Computed values

| Formula | Symmetry | Functional | Formation enthalpy [eV atom⁻¹] |
|---|---|---|---|
| As2Te2IBr | No. 156 | r²SCAN+rVV10 | -0.18 |
| LiRb2PS4 | No. 15 | r2SCAN | -1.19 |
| half-Heusler RuHfSb | - | r2SCAN | -0.60 |
| CaBaO2 | No. 166 | r²SCAN+rVV10 | -2.96 |
| Cs3CuPdS4 | Cmc21 | r²SCANh | -0.94 |
| Mg4BaSi2 | No. 136 | r2SCAN | -0.25 |
| CdAgY | No. 189 | PBEsol | -0.38 |
| Ba5O6H2 | No. 164 | HSE06+D3 | -2.40 |
| Sr4In2N | Cmmm | r2SCAN | -0.64 |
| La3CaC6 | No. 161 | r2SCAN | -0.22 |
| CuLaSi | No. 194 | r2SCAN | -0.67 |
| SnBi2Te2 | No. 164 | r²SCAN+rVV10 | -0.20 |